Computed values

Task: estimate the DFT-PBEsol result for Mo₂WZrN₄ in No. 10 (+1% biaxial strain in the (010) plane).
Answer: maximum distance from N to its first-shell neighbors 2.270 angstrom and lattice strain Δd/d_0 of the (010) planes -0.754 %

Q: What does DFT-PBEsol give for HfNb3N4 in Pmm2?
A: The maximum distance from N to its first-shell neighbors is 2.226 angstrom.

Q: What does DFT-PBEsol give for Y6ScAlN8 in C2/m (+1% biaxial strain in the (001) plane)?
A: The maximum distance from N to its first-shell neighbors is 2.422 angstrom and the lattice strain Δd/d_0 of the (001) planes is -0.602 %.

Q: What does DFT-PBE give for Ga₅InN₆ in No. 8 (+1% biaxial strain in the (001) plane)?
A: The maximum distance from N to its first-shell neighbors is 2.159 angstrom and the lattice strain Δd/d_0 of the (001) planes is -0.739 %.

Q: What does DFT (LDA) give for Ge₄N₄OS in No. 8 (-3% biaxial strain in the (001) plane)?
A: The maximum distance from N to its first-shell neighbors is 1.853 angstrom and the lattice strain Δd/d_0 of the (001) planes is 0.692 %.

Task: estimate the DFT-PBE result for ordered Ge₁.₅Sn₁.₅N₄ in No. 6 (-1% uniaxial strain along [001]).
Answer: maximum distance from N to its first-shell neighbors 2.082 angstrom and mean lateral strain ε_lat 0.284 %

Q: What does DFT-PBEsol give for Ga2AlN3 in Immm (-2% uniaxial strain along [100])?
A: The maximum distance from N to its first-shell neighbors is 2.105 angstrom and the mean lateral strain ε_lat is 0.418 %.

Task: estimate the DFT-PBEsol result for Ta2NbN3 in Imm2.
Answer: maximum distance from N to its first-shell neighbors 2.225 angstrom

Q: What does DFT-PBE give for Sn2GeSi3N8 in C2 (-1.6% biaxial strain in the (001) plane)?
A: The maximum distance from N to its first-shell neighbors is 2.029 angstrom and the lattice strain Δd/d_0 of the (001) planes is 1.012 %.

Q: What does DFT-PBE give for Nb7MoN8 in Pmm2?
A: The maximum distance from N to its first-shell neighbors is 2.233 angstrom.

Task: estimate the DFT-PBE result for ZrSi₅N₈ in No. 6 (-2.4% biaxial strain in the (100) plane).
Answer: maximum distance from N to its first-shell neighbors 1.837 angstrom and lattice strain Δd/d_0 of the (100) planes 1.960 %

Q: What does DFT-PBEsol give for Rb₄NCl in No. 12 (-3.6% biaxial strain in the (001) plane)?
A: The maximum distance from N to its first-shell neighbors is 2.861 angstrom and the lattice strain Δd/d_0 of the (001) planes is 1.575 %.

Q: What does DFT (r2SCAN) give for ZrHfN in No. 65 (+1% uniaxial strain along [010])?
A: The maximum distance from N to its first-shell neighbors is 2.292 angstrom and the mean lateral strain ε_lat is -0.216 %.

Q: What does rev-vdW-DF2 give for AlBN₂ in No. 12 (at 1.5 GPa)?
A: The maximum distance from N to its first-shell neighbors is 1.549 angstrom and the volumetric strain is -4.718 %.

Task: estimate the DFT-PBE result for ordered W₀.₅Mo₁.₅N in No. 44 (+0.8% biaxial strain in the (100) plane).
Answer: maximum distance from N to its first-shell neighbors 2.154 angstrom and lattice strain Δd/d_0 of the (100) planes -0.406 %

Q: What does DFT-PBEsol give for Sc₄N₃F₃ in No. 5 (-2% uniaxial strain along [100])?
A: The maximum distance from N to its first-shell neighbors is 2.279 angstrom and the mean lateral strain ε_lat is 0.935 %.

Task: estimate the DFT-PBEsol result for HfZrTi2N4 in Cm (+1.5% uniaxial strain along [010]).
Answer: maximum distance from N to its first-shell neighbors 2.269 angstrom and mean lateral strain ε_lat -0.383 %

Task: estimate the DFT-PBE result for Nb₃N₅ in No. 63 (+1.2% uniaxial strain along [100]).
Answer: maximum distance from N to its first-shell neighbors 2.298 angstrom and mean lateral strain ε_lat -0.434 %

Task: estimate the DFT-PBE result for ordered Ge₀.₅Si₂.₅N₄ in No. 6 (-2.4% biaxial strain in the (001) plane).
Answer: maximum distance from N to its first-shell neighbors 1.832 angstrom

Task: estimate the DFT-PBEsol result for AlGa₃N₂As₂ in No. 35 (+1% biaxial strain in the (001) plane).
Answer: maximum distance from N to its first-shell neighbors 2.078 angstrom and lattice strain Δd/d_0 of the (001) planes -1.221 %

Task: estimate the DFT (r2SCAN) result for ordered Ta₀.₄Nb₀.₆N in No. 12 (at 8 GPa).
Answer: maximum distance from N to its first-shell neighbors 2.320 angstrom and volumetric strain -2.338 %

Task: estimate the r2SCAN+rVV10 result for AlB3N4 in Imm2 (at 4 GPa).
Answer: maximum distance from N to its first-shell neighbors 1.561 angstrom and volumetric strain -7.904 %

Task: estimate the DFT-PBEsol result for ordered Hf₀.₅Ti₁.₅N in No. 38 (+0.5% biaxial strain in the (010) plane).
Answer: maximum distance from N to its first-shell neighbors 2.203 angstrom and lattice strain Δd/d_0 of the (010) planes -0.265 %

Task: estimate the DFT-PBEsol result for Ta3CN2 in Pmm2 (-2.4% uniaxial strain along [100]).
Answer: maximum distance from N to its first-shell neighbors 2.162 angstrom and mean lateral strain ε_lat 0.513 %

Q: What does DFT (r2SCAN) give for Zr₆CN₅ in No. 10 (+2.4% uniaxial strain along [100])?
A: The maximum distance from N to its first-shell neighbors is 2.366 angstrom and the mean lateral strain ε_lat is -0.573 %.

Q: What does DFT-PBEsol give for AlSc₅N₆ in No. 10 (-1% uniaxial strain along [001])?
A: The maximum distance from N to its first-shell neighbors is 2.246 angstrom and the mean lateral strain ε_lat is 0.183 %.

Q: What does DFT-PBEsol give for AlGaIn₂N₄ in No. 7 (-1.6% biaxial strain in the (001) plane)?
A: The maximum distance from N to its first-shell neighbors is 2.147 angstrom and the lattice strain Δd/d_0 of the (001) planes is 0.894 %.

Task: estimate the DFT-PBEsol result for GeSi₂N₄ in No. 11 (+1.6% uniaxial strain along [010]).
Answer: maximum distance from N to its first-shell neighbors 1.852 angstrom and mean lateral strain ε_lat -0.313 %

Task: estimate the DFT-PBE result for Ti3W2VN6 in Amm2.
Answer: maximum distance from N to its first-shell neighbors 2.185 angstrom

Q: What does DFT-PBE give for ordered W₀.₅Mo₀.₅N in No. 25 (+1% biaxial strain in the (001) plane)?
A: The maximum distance from N to its first-shell neighbors is 2.240 angstrom and the lattice strain Δd/d_0 of the (001) planes is -0.642 %.

Task: estimate the DFT-PBEsol result for ordered Sn₀.₅Ge₂.₅N₄ in No. 6 (+2.4% biaxial strain in the (001) plane).
Answer: maximum distance from N to its first-shell neighbors 2.032 angstrom and lattice strain Δd/d_0 of the (001) planes -1.949 %

Task: estimate the DFT-PBE result for Ga₆N₅P in No. 8 (+3% biaxial strain in the (001) plane).
Answer: maximum distance from N to its first-shell neighbors 2.091 angstrom and lattice strain Δd/d_0 of the (001) planes -2.087 %